Computed values

compound  space group  case  method  remark  result
TaNb2WS8  P-6m2  neutral Ta vacancy, 48-atom cell, from the pure elements  PET-OMat-S (machine-learned potential)  doubtful: it includes the strain energy of another functional's geometry  formation energy 5.68 eV
platinum silver sulfide Pt2AgS4  I41/amd  Br on the S site, 1 in every 16 substituted  HSE06 hybrid DFT  -  substitution energy E_sub 0.00 eV
ordered PbTe0.5S0.5  Pmmm  -  GGA-PBEsol  -  V/N 29.6 Å³ per atom
Mg-La-Sn compound MgLaSn  P4/nmm  (100) face, t_film = 9.2 Å  r2SCAN meta-GGA  -  mean nearest-neighbour (NN) spacing 3.048 Å; film thickness (nucleus to nucleus) 7.454 Å; smallest interatomic separation 2.868 Å